PBE predicts that NaAgTe [P4/nmm] has a softest optical mode frequency at q = 0 (negative if unstable) of 30.84 cm^-1.
PET-MAD-S 1.6 (machine-learned potential) gives Hf$_3$NbSe$_8$ [C2/m] a softest optical mode frequency at q = 0 (negative if unstable) of 33.15 cm^-1.
Stillinger-Weber (force field) predicts that a sheet of MoTe2 (-2.4% biaxial strain in its plane) has a softest optical mode frequency at q = 0 (negative if unstable) of 116.6 cm^-1.
SevenNet-l3i5+D3(BJ) (machine-learned potential) gives As$_2$Te$_3$ (arsenic tritelluride) [C2/m] a softest optical mode frequency at q = 0 (negative if unstable) of 35.30 cm^-1.